Calculations on monoclinic Sc3Au2Al2Zn2 (space group No. 8) with BLYP (remark: doubtful: it includes the strain energy of another functional's geometry) yield an E_form of -0.62 eV/atom.